First-principles data

Formula & Symmetry & Case & Method & Remark & Result \\
\hline
O vacancy with one H inside, in amorphous GaZnO (cation ratio Ga:Zn = 5:1) & - & q = 0, d(H–Ga) = 1.57 Å, 2.08 Å, d$_{min}$(H···O) = 2.52 Å & r²SCAN & a learned potential made the glass & Bader charge of H -0.41 e \\
hydrogen-passivated Ge(100)-2×1 surface with one hydrogen atom on each dimer atom & - & etch step (*Ge)2(*GeH)GeH + HBr(g) → (*Ge)2(*GeH)GeBr + H2(g) (HBr replacing H), lateral cell size: 1.28 nm² & HSE06-D3(BJ)//r2SCAN+rVV10 with a CCSD(T) cluster correction & not checked against measurements & adsorption energy ΔE$_{ads}$ of the unreacted species (more negative = more strongly bound) -0.23 eV; overall reaction energy (isolated reactants to isolated products) -0.83 eV; reaction energy before product desorption (relative to isolated reactants) -0.90 eV; desorption energy E$_{des}$ of the volatile product 0.07 eV \\
amorphous In-Ga-Zn-O (In:Ga:Zn = 1:1:4) & - & O atom (bonded to 1 In, 2 Ga and 1 Zn; 2.97 Å from the defect) at an O vacancy (charge +2; the missing O was bonded to 1 In and 3 Zn; nearest metals In at 1.6 Å, Zn at 2.5 Å, Zn at 2.5 Å, Zn at 2.7 Å and Ga at 3.0 Å) & HSE06 on r2SCAN geometries & such values missed their lab check; a learned potential made the glass; the sign means little, as η is near 1 & ¹⁷O C_Q -2.43 MHz \\
amorphous In-Nb oxide (In:Nb = 5:1) & - & - & r²SCAN & a learned potential made the glass; not checked against measurements; sensitive to soft modes & ionic part of the static dielectric constant 15.0 \\
Si-terminated bare CoSi$_{2}$(111) surface (outermost trilayer Si-Co-Si) & - & surface Si atom (bonded to 3 Co and 2 Si, and to Sn of the adsorbate; 0.1 Å below the adsorbate-free surface's top heavy atom) beside reacted Sn(NMe2)4 (split into C6H18N3Sn (on Co and Si) and C2H6N (on Si)), adsorbed at an areal density of 0.91/nm² & r2SCAN+rVV10 & other products may be lower & length of the shortest silicon–cobalt bond 2.19 Å; longest Si–Co bond length 2.34 Å; min. Si-Si bond distance 2.51 Å; Si-Si bond length (max) 2.55 Å; Si–Sn bond length to the adsorbate 2.70 Å \\
As in place of one Cu atom 1.2 Å below the Cu(110) surface & - & As relaxes off the site & BEEF-vdW on rescaled rev-vdW-DF2 geometries & the same calculation in rev-vdW-DF2 missed its lab check on pure metals & E$_{subst}$ for As replacing Cu, with μ(As) = E(AsH$_{3}$, gas) − (3/2)E(H$_{2}$, gas) and μ(Cu) = E(solid Cu) per atom -0.92 eV; ΔE$_{seg}$ (this site minus the equivalent site at 3.7 Å depth) -0.52 eV \\
face-centered cubic metallic rhodium & - & Mn–vacancy complex (Mn$_\text{Rh}$–V$_\text{Rh}$), lowest-energy state along the hop path & GGA-PBEsol & a rival form or path lies close; this method missed its lab check & relaxation volume -5.9 Å^3 \\
isolated neutral Y–Cs diatomic system & - & lowest-energy state found, ratio of the interatomic potential to the unscreened nuclear repulsion & scalar-relativistic r2SCAN & not checked against measurements & screening function at an interatomic distance of 2.4 Å 0.000149; screening function at an interatomic distance of 2.6 Å 6.2e-05; screening function at an interatomic distance of 2.8 Å 1.03e-05; screening function at an interatomic distance of 3 Å -2.23e-05; screening function at an interatomic distance of 3.25 Å -4.64e-05 \\
Si substituting for Ti at the asymmetric 82° grain boundary (-1 3 -2)/(-1 0 1) in C54 TiSi2 & - & lowest arrangement found, 4.97 antisite atoms per nm², with a the shortest axis and c the longest & r²SCAN & not checked against measurements & mean energy of segregation per antisite defect from a substitutional lattice site in bulk TiSi$_{2}$ (negative if exothermic) -1.92 eV \\
β-Si$_{3}$N$_{4}$(0001) surface terminated with 6.0 NH$_{2}$ and 6.0 NH per nm² & - & band of the antisymmetric N-H stretch of weakly hydrogen-bonded NH2 bonded to Si (2 modes per cell) at the reacting site after the step N-MoF5* + N2H4 → N-MoF4(NHNH2)* + HF (earlier: MoF6 binds at N-H and loses F as HF; one surface proton had also moved), slab model with a cell area of 1.5 nm² & r2SCAN+rVV10 & such values missed their lab check in r2SCAN+rVV10; the product may have lower forms & lowest harmonic normal-mode frequency within the band 3588 cm⁻¹; max. harmonic freq. in the band 3614 cm⁻¹ \\
gas-phase reaction RuCp2 → RuCp + Cp & - & - & RPBE//PBE0-D3(BJ) & not checked against measurements & reaction enthalpy at 298 K 505.7 kJ mol⁻¹ \\
LaCl$_{3}$ (10$\bar{1}$0) & - & reaction La* + Cl* + Hhfac(g) → La(hfac)* + HCl(g) at a top La atom (originally bonded to 8 Cl), in-plane supercell area: 1.96 nm2 & HSE06-D3(BJ)//r2SCAN+rVV10 & not checked against measurements & energy change on ligand uptake -0.13 eV \\
gas-phase dissociative electron attachment e⁻ + SnH3(iPr) → SnH3 + iPr⁻ & - & - & PBE0-D3(BJ)//ωB97X-D3(BJ) & not checked against measurements & thermochemical threshold E$_{th}$(0 K) 2.85 eV \\
6-atom antimony nucleus on the clean GaN(10$\bar{1}$0) surface & - & no reaction with the surface & HSE06+D3(BJ)//r2SCAN+rVV10 & the same calculation in r2SCAN+rVV10 missed its lab check; a larger cell may hold a lower, longer shape; the flat form isn't level & energy of the heaped or upright form less the flat-lying form -0.53 eV \\
gas-phase electron-impact dissociative ionization e + OsOF$_{4}$ → OsOF$_{3}$⁺ + F + 2e & - & - & ωB97M-V//ωB97X-D3(BJ) & not checked against measurements & thermochemical threshold E$_{th}$(0 K) 14.32 eV \\
SiCl$_{4}$ + SiH$_{4}$ → SiHCl$_{3}$ + SiH$_{3}$Cl (gas-phase ligand exchange) & - & - & PW6B95-D3(BJ)//ωB97X-D3(BJ) & not checked against measurements & ΔH‡ (298 K, singlet path, vs. separated reactants) 176.6 kJ mol⁻¹ \\
B-doped rocksalt Al$_{0.75}$Sc$_{0.25}$N with 12.5% of the cation sites substituted & - & cell and ions relaxed to zero stress, single Al$_{30}$Sc$_{12}$B$_{6}$N$_{48}$ SQS cell & r2SCAN+rVV10 & - & V per cation 18.38 Å^3 \\
amorphous form of InGaZnO$_{4}$ & - & O atom (of a hydroxyl; neighbours Ga at 1.96 Å (which has 5 O), Zn at 2.12 Å (4 O), In at 2.40 Å (5 O); H at 0.996 Å; 1.0 Å from the defect) at interstitial H (charge +1; as a hydroxyl; nearest metals Ga at 2.5 Å, Zn at 2.6 Å, Zn at 2.7 Å, In at 2.7 Å and Zn at 3.1 Å) & LAK ΔSCF on r2SCAN geometries & a learned potential made the glass; without the cell's charged background, about 0.2 eV higher per unit of positive charge & XPS chemical shift ΔE$_{b}$ of the O 1s level relative to its mean in the defect-free film 1.56 eV \\
gas-phase reaction InCl2(OtBu) → InCl(OtBu) + Cl & - & - & a collision-limit estimate on PBE0-D3(BJ) & not checked against measurements & log10(k∞,max/s⁻¹) at 200 °C -22.3; log10(k∞,max/s⁻¹) at 300 °C -15.4; log10(k∞,max/s⁻¹) at 400 °C -10.6 \\
Ag & Fm-3m & Rh on Ag's site & LAK + defect scattering theory & - & Δρ$_{0}$/c in the dilute limit 2.42 μΩ cm per at.% \\
H at an interstitial site in amorphous In-Ga oxide (In:Ga = 1:1 at. ratio) & - & - & DD-PBE0 & a learned potential made the glass; not checked against measurements & sample-to-sample spread (1σ) in the +1/-1 transition level, with each charge at its most stable site and only the hydride form at charge -1 0.08 eV \\
Al (aluminium) & Fm$\bar{3}$m & substitutional Ti (Ti$_\text{Al}$) & r²SCAN & - & relaxation volume in a 216-site supercell 1.2 Å^3; minimum interatomic distance between the defect atom and Al 2.81 Å \\
wurtzite GaN with Y on 8.33% of the cation sites & - & (0001) film at -1% biaxial strain, one quasi-random Ga44Y4N48 cell, lowest unconstrained path found for polarization reversal in 48 formula units & HSE06 on r2SCAN+rVV10 geometries & not checked against measurements & switching barrier E$_{b}$ 95.7 meV per formula unit \\
YCo$_{2}$Si$_{2}$ & I4/mmm & - & GGA-PBEsol & not checked against measurements & squared Drude plasma frequency (ħω_p)² along a 12.0 eV²; c-axis Drude plasma energy squared 23.3 eV² \\
wurtzite AlN with Zn on 8.33% of the cation sites and Si on 8.33% of the cation sites & - & stress-free, one quasi-random Al40Zn4Si4N48 cell, uniform polarization reversal through the layered hexagonal structure & r2SCAN+rVV10 & this method missed its lab check; real films switch at far lower fields & intrinsic coercive field from the maximum slope of the switching path, forward 34.4 MV/cm; backward intrinsic coercive field (maximum-slope estimate from the switching path) 35.0 MV/cm \\
gas-phase dissociative electron attachment e⁻ + BMeBr2 → BBr2⁻ + CH3 & - & - & ωB97M-V//ωB97X-D3(BJ) & not checked against measurements & thermochemical threshold E$_{th}$(0 K) 2.88 eV \\
a-Al$_{2}$O$_{3}$ slab with 7.2 surface OH per nm² & - & reaction [C4H11O3Si]* + Mo(CO)6 → [C4H11O3Si]Mo(CO)5* + CO at a full inhibitor layer of butyltrihydroxysilane (bound by Si(nBu)(OH)3 + OH* → SiC4H11O3* + H2O; 3.6 per nm²), less one molecule per cell,, at a gas pressure of 10 Pa, in a 1.11 nm² simulation cell & transition-state theory on rev-vdW-DF2//r2SCAN+rVV10 & not checked against measurements; one patch of a glass that a learned potential made; the reference layer relaxed to a lower form; the slab has a lower form; with estimated vibrations & activation energy of the reaction from the adsorbed state, from the local Arrhenius slope at 250 °C 1.42 eV; log10[k(250 °C)/s⁻¹] for the adsorbed precursor state reacting -1.1; base-10 logarithm of the reverse rate coefficient in s⁻¹ at 250 °C 7.7; base-10 logarithm of the reactive sticking coefficient, 250 °C -13.0 \\
oxygen vacancy in 2:1:1 amorphous In-Ga-Zn oxide (In:Ga:Zn cation ratio) & - & N = 171 atoms, sample 8 & HSE06 (relaxed in HSE06) + transition-state theory with r2SCAN prefactors & a learned potential made the glass; not checked against measurements & log10 of the defect diffusivity in cm²/s, charge +2, 100 °C -23.4; log10 of the defect diffusivity in cm²/s, charge +2, 200 °C -18.9; log10 of the defect diffusivity in cm²/s, charge +2, 300 °C -16.0; log10 of the defect diffusivity in cm²/s, charge +2, 400 °C -13.9 \\
ring opening of adsorbed cyclo[CCCHCHCH] to adsorbed CCHCHCHC on Al-terminated Al$_{3}$Ta(110) & - & - & rev-vdW-DF2 & not checked against measurements & energy change of the surface reaction, each species adsorbed on its own 0.34 eV \\
the reaction Cu(acac)2* → Cu(CH3C(O)CHC(CH2)O)(acac)* + H* on Al-terminated θ-CuAl2(001) precovered with 5.5 CH3 per nm² & - & 1.83 nm² cell, acac: acetylacetonate & harmonic transition-state theory on optB88-vdW//rev-vdW-DF2 & the same calculation in rev-vdW-DF2 missed its lab check on clean surfaces' barriers; a bond is so stretched that an adsorbate may be little more than its pieces; the layer rearranges into a higher form than its reference, and a lower one may exist; the surface itself rearranges; may be too fast, as any rise to the separated fragments isn't counted & log10 k$_{fwd}$ (s⁻¹) at 200 °C 3.5; log10 k$_{fwd}$ (s⁻¹) at 300 °C 5.2; log10 k$_{fwd}$ (s⁻¹) at 400 °C 6.3 \\
Ti$_{5}$Si$_{3}$ (pentatitanium trisilicide) & P6$_{3}$/mcm & dissolved Zn, element-rich limits at μ$_{i}$ = μ$_{i}$(pure element) or where a vacancy formation energy reaches zero, other compounds neglected & optB86b-vdW on r2SCAN geometries & the same calculation in r2SCAN missed its lab check & Q (V_Ti mechanism, equilibrium, Ti-rich, from the most stable site) 7.04 eV; Q (V_Ti mechanism, equilibrium, Si-rich, from the most stable site) 3.79 eV \\
C14 Laves phase CsNa$_{2}$ & - & cell and coordinates from the r²SCAN meta-GGA & HSE & - & a-axis ρ₀λ figure of merit in the constant-mean-free-path approximation 34.3 ×10⁻¹⁶ Ω m²; ρ₀λ product along c (constant mean free path approximation) 39.6 ×10⁻¹⁶ Ω m²; ratio λ/⟨σ⟩ of mean free path to direction-averaged conductivity (constant λ) 35.9 ×10⁻¹⁶ Ω m² \\